Computed values

| crystal | symmetry | case | functional | remark | result |
|---|---|---|---|---|---|
| Al2NP | P3m1, no. 156 | Ge_P, 1 in 9 | PBEsol+D3(BJ) | doubtful | net spin moment of the cell 0.015 μB; largest spin moment on one atom 0.001 μB |
| tetragonal PTO | - | N_O (next to 2 Ti), 1 in 18 | PBEsol | doubtful: the moment doesn't fit the electron count, so bands are partly filled on this k-mesh | net spin moment of the cell 0.577 μB; largest spin moment on one atom 0.118 μB |
| Zn5Cd2O7 | R3m, no. 160 | N_O (site 5 of 7), 4.76% N | LDA | doubtful: the moment doesn't fit the electron count, so bands are partly filled on this k-mesh | net spin moment of the cell 0.748 μB; largest spin moment on one atom 0.264 μB |
| indium disilicate | C2/m, no. 12 | N_O (site 2 of 3), 7.14% N | LDA | - | net spin moment of the cell 1 μB; largest spin moment on one atom 0.442 μB |
| rock-salt rubidium chloride | Fm-3m, no. 225 | Rb_i^×, 32-atom cell | AM05 | doubtful: the moment doesn't fit the electron count, so bands are partly filled on this k-mesh | net spin moment of the cell 0.750 μB; largest spin moment on one atom 0.075 μB |
| AlGaP2 | R3m, no. 160 | S_P (next to 3 Al and 1 P), 1 in 14 | PBE | - | net spin moment of the cell 0.996 μB; largest spin moment on one atom 0.241 μB |
| Al2GaInN4 | P-42m, no. 111 | C_N, 1 in 16 | PBE | - | net spin moment of the cell 1 μB; largest spin moment on one atom 0.524 μB |
| MoSSe | P-6m2, no. 187 | V_Mo^× (next to 6 S), 24-atom cell | LDA | - | net spin moment of the cell 0.000 μB; largest spin moment on one atom 0.000 μB |
| germanium selenide | - | Al_Ge in a sheet, 12.5% Al | PW91 | doubtful | net spin moment of the cell 0.040 μB; largest spin moment on one atom 0.015 μB |
| NbTaLiNaO6 | C2, no. 5 | Na_i^×, 30-atom cell | PBE | - | net spin moment of the cell 1 μB; largest spin moment on one atom 0.303 μB |
| GaAlAs2 | P3m1 | neutral As vacancy (site 2 of 6), 36-atom cell | r2SCAN | doubtful | net spin moment of the cell 1 μB; largest spin moment on one atom 0.081 μB |
| YH3O3 | P63, no. 173 | Ca_Y, 1 in 4 | r2SCAN | doubtful: the moment doesn't fit the electron count, so bands are partly filled on this k-mesh | net spin moment of the cell 0.721 μB; largest spin moment on one atom 0.061 μB |
| Tl3AsO4 | P63 | Si substituting for As, 1 in 4 | PBE | doubtful | net spin moment of the cell 0.334 μB; largest spin moment on one atom 0.044 μB |
| BaClBr | P4/nmm, no. 129 | V_Br^×, 24-atom cell | LDA | doubtful: a missing or small moment may come from starting with too little spin, or none | net spin moment of the cell 0.000 μB; largest spin moment on one atom 0.000 μB |
| β-GaS | P63/mmc | Ge substituting for Ga, under +0.8% of biaxial strain in the (0001) plane, 1 in 16 | LDA | doubtful: the moment doesn't fit the electron count, so bands are partly filled on this k-mesh | net spin moment of the cell 0.554 μB; largest spin moment on one atom 0.112 μB |
| HfZrBr8 | P2 | neutral Br interstitial, 30-atom cell | PBE+D3(BJ) | - | net spin moment of the cell 1 μB; largest spin moment on one atom 0.326 μB |
| boron suboxide | R-3m, no. 166 | N_O, 25% N | LDA | doubtful: the moment doesn't fit the electron count, so bands are partly filled on this k-mesh | net spin moment of the cell 0.888 μB; largest spin moment on one atom 0.363 μB |
| CdZnW2O8 | P2 | N substituting for O (site 2 of 4), 12.5% N | PBE | - | net spin moment of the cell 1 μB |
| hafnium trisulfide | P21/m, no. 11 | Ta_Hf, under +1.5% of biaxial strain in the (001) plane, 1 in 8 | mBJ | - | net spin moment of the cell 1 μB; largest spin moment on one atom 0.561 μB |
| Ga3InN4 | P3m1, no. 156 | C_N (site 3 of 4), 25% C | SCAN | doubtful | net spin moment of the cell 0.261 μB; largest spin moment on one atom 0.083 μB |
| gallium phosphide | - | V_Ga^×, 32-atom cell | PBEsol+D3 | doubtful: the moment doesn't fit the electron count, so bands are partly filled on this k-mesh | net spin moment of the cell 1.889 μB; largest spin moment on one atom 0.129 μB |
| Pd3Mg2O8 | P63mc, no. 186 | Ir_Pd, 1 in 6 | PBE+U | doubtful | net spin moment of the cell 1 μB; largest spin moment on one atom 0.525 μB |
| MgGaInO4 | R3m, no. 160 | Cd_In, 1 in 4 | r2SCAN | - | net spin moment of the cell 1 μB; largest spin moment on one atom 0.171 μB |
| lithium fluoride | I4/mmm, no. 139 | V_F^×, under +0.5% of biaxial strain in the (001) plane, 32-atom cell | WC | - | net spin moment of the cell 1 μB; largest spin moment on one atom 0.027 μB |